Calculated properties

According to r2SCAN, Fe incorporated on the Si sublattice (Fe_Si) in A15 Mo3Si (1 out of 8) has a substitution energy of 1.63 eV.
At the N12 level, Al substituting for Fe in Ta3W2Fe (P4/mmm) (1 in 4) (remark: doubtful: it includes the strain energy of another functional's geometry) shows a substitution energy of 0.18 eV.
According to r2SCAN, Te incorporated on the Se sublattice (Te_Se) (site 2 of 4) in rhombohedral Cd5MgSe6 (R3, rhombohedral) (1 out of 12) has a substitution energy of 0.51 eV.
At the HSE06 level, V substituting for Si in Cu2HgSiS2Se2 (C2) (1 in 4) shows a substitution energy of -0.39 eV.
According to MACE-MPA-0 (machine-learned potential), Mn substituting for Si in stannite Cu2HgSiTe4 (I-42m) (1 in 4) has a substitution energy of 0.11 eV.
At the optB88-vdW level, Au incorporated on the Ni sublattice (Au_Ni) in cubic AgInNi4 (F-43m, cubic) (1 out of 16) (remark: not the ground state; doubtful: it includes the strain energy of another functional's geometry) shows a substitution energy of 0.32 eV.
At the r2SCAN+SOC level, Sr incorporated on the Na sublattice (Sr_Na) in trigonal Hf2N3Na (P-3m1, trigonal) (1 out of 4) shows a substitution energy of -0.39 eV.
According to SevenNet-0 (machine-learned potential), As substituting for Sb in Sb2Se2Te (R-3m) (1 in 14) (remark: doubtful: it includes the strain energy of another functional's geometry) has a substitution energy of 0.43 eV.